r²SCAN+U run on ZnCr2O(PO4)2 (space group Pnma) finished: log moment slope with log volume = 0.03, hydrostatic bulk modulus = 76.2 GPa
r2SCAN meta-GGA run on hexagonal V4GeAsN2 (space group P-6m2) finished: log moment slope with log volume = 3.97, hydrostatic bulk modulus = 159 GPa
r2SCAN meta-GGA run on Ca8In2Ge (space group C2/m) finished: log moment slope with log volume = 0.85, hydrostatic bulk modulus = 27.3 GPa
r2SCAN meta-GGA run on rhombohedral Sc4Co2IrCu (space group R-3m) finished: log moment slope with log volume = 1.47, hydrostatic bulk modulus = 109 GPa
r2SCAN meta-GGA run on orthorhombic YFeNi (space group Imma) finished: log moment slope with log volume = 0.92, hydrostatic bulk modulus = 103 GPa
r2SCAN meta-GGA run on monoclinic CoAu2Sn4 (space group C2/m) finished: log moment slope with log volume = 5.05, hydrostatic bulk modulus = 80.4 GPa
r2SCAN meta-GGA run on rhombohedral MgHf3Ir4 (space group R-3m) finished: log moment slope with log volume = 4.59, hydrostatic bulk modulus = 201 GPa
r2SCAN meta-GGA run on rhombohedral LaAgO3 (space group R-3c) finished: log moment slope with log volume = 7.19, hydrostatic bulk modulus = 148 GPa
r2SCAN meta-GGA run on monoclinic Fe2Al9 (space group P2_1/c) finished: log moment slope with log volume = 5.82, hydrostatic bulk modulus = 99.7 GPa
r2SCAN meta-GGA run on TiV4Ga (space group Cmmm) finished: log moment slope with log volume = 4.02, hydrostatic bulk modulus = 124 GPa
r2SCAN meta-GGA run on Pd2RuO6 (space group P42/mnm) finished: log moment slope with log volume = -0.10, hydrostatic bulk modulus = 227 GPa
r2SCAN meta-GGA run on tetragonal Hf2FeIn (space group P4/mmm) finished: log moment slope with log volume = 1.43, hydrostatic bulk modulus = 120 GPa